Computed values

crystal; system; functional; remark; ⁷¹Ga QCC (C_Q) [MHz]; ηQ
low-density amorphous structure of InGaZnO4 at 5.24 grams per cubic centimetre; "Ga atom (neighbours O at 1.83, 1.85 and 1.90 Å; H at 1.60 Å; nearest metal Zn at 3.13 Å; 1.6 Å from the defect) at an O vacancy holding one H (charge +1; as H on metal; the missing O was bonded to 2 In, 1 Ga and 1 Zn; nearest metals Ga at 1.8 Å, Zn at 2.0 Å, In at 2.5 Å, In at 3.1 Å and In at 3.7 Å)"; LAK on r2SCAN geometries; "such values missed their lab check; a learned potential made the glass"; -19.1; 0.79